1. AlIn8 (I4/mmm), (100) surface plane, 15.2 Å thin film: LDA (remark: doubtful: it includes the strain energy of another functional's geometry) surface energy 0.6 J/m²
2. Au5Ta (Amm2), Hf atom occupying a Ta lattice site, 1 of 6 replaced: HISS density of states within about 0.4 eV of the Fermi level 0.376 states/eV per atom
3. Ca2SnSiO6 (C2/m): HSE06 theoretical band gap 4.8 eV
4. GaCuSr2 (R3m), (11-20) surface plane, 6.5 Å thin film: r²SCAN density of states within about 0.2 eV of the Fermi level 0.859 states/eV per atom
5. AuRu4Sc5 (P4/mmm), (110) surface plane, 9.1 Å thin film: r²SCAN surface energy 1.9 J/m²
6. CuLaO3 (Pbcm), (010) surface plane, 12.6 Å thin film: r²SCAN electron affinity 4.0 eV
7. CoSb2O3Br2, sheet: r²SCAN (remark: not the ground state) largest spin moment on one atom 2.545 μB
8. Ir (C2/m), neutral Ir vacancy (site 2 of 2), 27-atom cell, from the pure elements: HSE06 (remark: doubtful: it includes the strain energy of another functional's geometry) formation energy 2.0 eV
9. ScY5SiSe3S2 (Cm): PBEsol formation energy -1.8 eV per atom
10. L12 Pd3Ti, vanadium atom occupying a Ti lattice site, 1 of 8 replaced: TM spin polarisation near the Fermi level 22.46 %, largest spin moment on one atom 1.724 μB
11. VTiO4 (Imm2), (010) surface plane, 5.6 Å thin film: CHGNet 0.3.0 (machine-learned potential) surface energy 0.4 J/m²
12. wolframite-type TaGaO4, Pd atom occupying a Ta lattice site, 1 of 4 replaced: r2SCAN+D3(BJ) net spin moment of the cell 1 μB, largest spin moment on one atom 0.259 μB
13. ZnRh2Ca2 (C2/c): vdW-DF3-opt2 density of states within about 0.2 eV of the Fermi level 0.660 states/eV per atom
14. GaPt2Ti (Pmmn), neutral Ga-on-Ti antisite defect, calculated in a cell of 32 atoms: r²SCAN density of states within about 0.4 eV of the Fermi level 0.508 states/eV per atom
15. In2Te3 (C2/m), atomically thin sheet, 2-layer stack: HISS theoretical band gap 1.6 eV [experiment: bulk In2Te3 (α, F-43m): band gap = 1.12 eV (thermal gap, Hall effect)]
16. In2Zr6N (Fm-3m): optPBE-vdW (remark: doubtful: it includes the strain energy of another functional's geometry) formation energy -0.6 eV per atom
17. LaZn5Ga2 (Immm): HSE06 density of states within about 0.4 eV of the Fermi level 0.239 states/eV per atom
18. ZrFe2O5 (Cmcm), neutral O monovacancy (next to 2 Fe and 2 Zr), 48-atom cell, chemical potentials of the pure elements: PBEsol (remark: doubtful) formation energy 4.7 eV
19. SnZn2Au8 (C2/m), (100) surface plane, 14.1 Å thin film: PET-OMAD-S (machine-learned potential) surface energy 1.1 J/m²
20. VCr4Ir5 (P4/mmm): LDA (remark: doubtful: it includes the strain energy of another functional's geometry) formation energy -0.2 eV per atom
21. SnCdCu2Se2Te2 (Fmm2), Zn atom occupying a Cu lattice site, 1 of 8 replaced: r²SCAN substitution energy -0.2 eV
22. BiSnSe3 (P21/m), (010) surface plane, 4.0 Å thin film: PBEsol electron affinity 4.6 eV
23. A15 SnNb3 (Pm-3n), As atom occupying a Nb lattice site, 1 of 24 replaced: HSE06 substitution energy -0.2 eV
24. Ti2InS (R3m), (11-20) surface, 6.7 Å film: HSE06 work function 4.0 eV
25. Co2CaSi2N (I4/mmm), O atom occupying a N lattice site, 1 of 5 replaced: r²SCAN lattice constant a 3.728 Å, lattice constant c 11.70 Å, mean distance from the doped site to its 2 nearest neighbours 1.758 Å, change in volume per atom 0.343 %
26. Hf2CoNi (P4/mmm), Ti substituting for Hf, 1 in 16: BEEF-vdW density of states within about 0.4 eV of the Fermi level 0.995 states/eV per atom
27. SnPb4SeTe4 (I4mm), neutral Te monovacancy (site 1 of 4), calculated in a cell of 30 atoms: vdW-DF-cx theoretical gap between filled and empty levels 0.000 eV
28. ZnPt2Fe (P4/mmm), (110) surface plane, 3.9 Å thin film: r²SCAN density of states within about 0.2 eV of the Fermi level 0.719 states/eV per atom, largest spin moment on one atom 3.442 μB
29. post-perovskite MgGeO3 (Cmcm), C atom occupying an O lattice site (4-fold site), 1 of 30 replaced: MACE-MPA-0 (machine-learned potential) substitution energy 7.8 eV
30. LuIrSn (P-62m), (10-10) surface, 19.3 Å film: HSE06 work function 3.8 eV
31. ZrCuKSe3 (Cmcm), As atom occupying a Se lattice site (3-fold site), 1 of 18 replaced: r²SCAN substitution energy 1.9 eV
32. Fe2Ti4As3 (Amm2): r²SCAN net magnetic moment 0.4 μB per atom